| formula | space group | case | method | remark | result |
|---|---|---|---|---|---|
| ZrNi2Zn3 | P6/mmm | neutral Zr vacancy, 36-atom cell | HSE03 | - | average DOS within approximately ±0.4 eV of the Fermi level 0.505 states/eV per atom |
| L12 Fe$_3$Ge | - | Bi$_\text{Fe}$, with 4.17% bismuth | LDA | - | average DOS within approximately ±0.4 eV of the Fermi level 0.878 states/eV per atom; spin polarization near E$_F$ -35.13 %; net spin magnetic moment per cell 56.42 μB; maximum site-projected spin moment 2.588 μB |
| Cu$_3$SbTe$_4$ | Pmn2$_1$ | Bi$_\text{Sb}$, substitution level 1/4 | SCAN+rVV10 | - | average DOS within approximately ±0.4 eV of the Fermi level 0.428 states/eV per atom |
| Al$_4$Cu$_2$Ag | Fmm2 | - | HSE06 | - | average DOS within approximately ±0.4 eV of the Fermi level 0.300 states/eV per atom |
| Cr3Si-type Nb$_3$Si | - | Sb$_\text{Si}$, substitution level 1/8 | LDA | - | average DOS within approximately ±0.4 eV of the Fermi level 1.062 states/eV per atom |
| YLaSbTe | R3m | Mn$_\text{Sb}$, substitution level 1/7 | PBEsol | - | average DOS within approximately ±0.4 eV of the Fermi level 0.443 states/eV per atom |
| YbNi4Au | F-43m | neutral Yb vacancy, 24-atom cell | r2SCAN | 4f moments left out | average DOS within approximately ±0.4 eV of the Fermi level 1.143 states/eV per atom; spin polarization near E$_F$ -63.84 %; maximum site-projected spin moment 0.649 μB |
| L12 Ru$_3$Nb | - | Hf$_\text{Ru}$, substitution level 1/24 | HSE06 | - | average DOS within approximately ±0.4 eV of the Fermi level 0.817 states/eV per atom |
| ScCaB$_4$ | P6/mmm | - | r2SCAN+rVV10 | - | average DOS within approximately ±0.4 eV of the Fermi level 0.217 states/eV per atom |
| Ti$_3$B$_2$ | P4/mbm | neutral Vac$_\text{Ti}$ (12-fold site), 30-site supercell | HSEsol | - | average DOS within approximately ±0.4 eV of the Fermi level 0.624 states/eV per atom |
| AlHfC$_2$ | P4/mmm | Sn$_\text{Al}$, substitution level 1/8 | HSE12s | - | average DOS within approximately ±0.4 eV of the Fermi level 0.437 states/eV per atom |
| LaPt4Ni | P-31m | neutral La vacancy (next to 6 Ni and 12 Pt), 36-atom cell | PBEsol | - | average DOS within approximately ±0.4 eV of the Fermi level 0.827 states/eV per atom |